vdW-DF3-opt1 predicts that the (100) facet of ZnHg₄Se₂Te₃ (Imm2, #44) (8.9-Å-thick slab) has an electron affinity (EA) of 4.69 eV.